compound	space group	system	theory	remark	ionization energy [eV]
SnSSe	P3m1	sheet, 3 layers	RPBE+D3	doubtful	5.63